| Crystal | Space group | Case | Method | Remark | Energy relative to the Pmm2 order [meV/atom] |
|---|---|---|---|---|---|
| W3MoSe8 | No. 63 | - | PBE+D3(BJ) | - | -0.445 |
| Nb2CN | No. 47 | P4/mmm order | SevenNet-l3i5 (machine-learned potential) | - | 23.65 |
| Al4PAs2Sb | Aem2 | - | GGA-PBEsol | - | 4.446 |
| Ga3AlSb4 | No. 7 | - | SevenNet-l3i5 (machine-learned potential) | - | -0.058 |
| In4PAs2Sb | No. 39 | - | vdW-DF-cx | doubtful: it includes the strain energy of another functional's geometry | 4.013 |
| double perovskite Ba2ScTaO6 | No. 225 | P4/mmm order with 100% unlike pairs | SCAN | doubtful: it includes the strain energy of another functional's geometry | -65.04 |
| Pb2ZrGeO6 | Amm2 | Amm2 order with 50% unlike pairs | vdW-DF-cx | doubtful: it includes the strain energy of another functional's geometry | 12.47 |
| PbHg2ZnTe4 | Aem2 | - | PBE+D3(BJ) | doubtful: it includes the strain energy of another functional's geometry | 17.19 |